rhombohedral Ru in R-3m, (11-20) face, t_film = 5.4 Å / r2SCAN+SOC / density of states within about 0.2 eV of the Fermi level: 1.142 states/eV per atom
cubic WAl in Fd-3m, (1 1 0) face, t_film = 8.8 Å / DFT (r2SCAN) / density of states within about 0.2 eV of the Fermi level: 0.560 states/eV per atom
hexagonal HfZrSbAs in P-6m2, (11-20) face, t_film = 9.7 Å / DFT (r2SCAN) / density of states within about 0.2 eV of the Fermi level: 0.453 states/eV per atom
Mg3ZrPt2 in Pmc21, (110) surface, 7.4 Å film / DFT (r2SCAN) / density of states within about 0.2 eV of the Fermi level: 0.579 states/eV per atom